Compound & Case & Theory & Remark & Energy difference ΔE (this structure minus the polar one) [meV per 8-atom cell] \\
\hline
monolayer NbOCl$_2$ (NbOI$_2$ type) & at +2% strain along the halogen-bridged axis with the other axis held, in a form with no polar shift, on the polar form's lattice & DFT-PBEsol & not checked against measurements & 32.25 \\
monolayer NbOBr$_2$ (NbOI$_2$ type) & at -2% strain along the metal-oxygen chain axis with the other axis held, in a form with no polar shift, on the polar form's lattice & DFT (LDA) & not checked against measurements; it has no polar well & 0.0 \\